Computed values

- amorphous SiO2 surface bearing 4.1 OH groups per nm², methoxo(methyl)bis(methylcyclopentadienyl)hafnium adsorbed on a full inhibitor layer of butylphosphonic acid (bound by BuPO3H2 + OH* → PC4H10O3* + H2O; 3.4 per nm²), cell footprint 1.45 nm²: ωB97M-V//r2SCAN+rVV10 (remark: not checked against measurements; one patch of a glass that a learned potential made; the slab has a lower form) molecular adsorption energy (negative if bound) -1.16 eV
- NH2/NH-terminated amorphous Si3N4 (4.3 NH2/nm², 4.3 NH/nm²), tetrakis(ethylmethylamido)hafnium adsorbed on a full inhibitor layer of acetic acid (bound by AcOH + NH2* → C2H3O2* + NH3; 4.3 per nm²), cell footprint 1.16 nm²: rev-vdW-DF2//r2SCAN+rVV10 (remark: not checked against measurements; crowded by its periodic images; one patch of a glass that a learned potential made; the slab has a lower form) molecular adsorption energy (negative if bound) -0.85 eV
- clean Cu(111) surface, bis(ethylcyclopentadienyl)ruthenium adsorbed on a full inhibitor layer of diethyl sulfide (bound by Et2S → C4H9S* + ½ H2; 2.7 per nm²), cell footprint 1.48 nm²: r2SCAN+rVV10 (remark: not checked against measurements) molecular adsorption energy (negative if bound) -0.65 eV
- clean Ru(0001) surface, dichlorobis(cyclopentadienyl)hafnium adsorbed on a full inhibitor layer of acetylacetone (enol) (bound by Hacac → C5H7O2* + ½ H2; 2.5 per nm²), cell footprint 1.57 nm²: rev-vdW-DF2//r2SCAN+rVV10 (remark: not checked against measurements) molecular adsorption energy (negative if bound) -0.84 eV
- clean Mo(110) surface, MoCl5 adsorbed on a full inhibitor layer of 1,2,4-triazole (bound by triazole → C2H3N3*; 2.6 per nm²), less one molecule per cell,, cell footprint 1.54 nm²: rev-vdW-DF2//r2SCAN+rVV10 (remark: not checked against measurements) molecular adsorption energy (negative if bound) -6.56 eV
- bare W(110), Mo(C6H6)2 adsorbed on a full inhibitor layer of acetic acid (bound by AcOH → C2H3O2* + ½ H2; 7.4 per nm²), 1.48 nm² cell: r2SCAN+rVV10 (remark: not checked against measurements; a structure isn't fully relaxed) molecular adsorption energy (negative if bound) -0.45 eV
- amorphous Al2O3 surface bearing 7.2 OH groups per nm², Mo(CO)6 adsorbed on a full inhibitor layer of methanethiol (bound by MeSH + OH* → CH3S* + H2O; 4.5 per nm²), cell footprint 1.11 nm²: r2SCAN+rVV10 (remark: not checked against measurements; includes a rearrangement of the surface; one patch of a glass that a learned potential made; the slab has a lower form) molecular adsorption energy (negative if bound) -0.69 eV
- bare TiN(100), dichlorodimethylsilane adsorbed, 1.16 nm² cell: r2SCAN+rVV10 (remark: not checked against measurements) molecular adsorption energy (negative if bound) -1.60 eV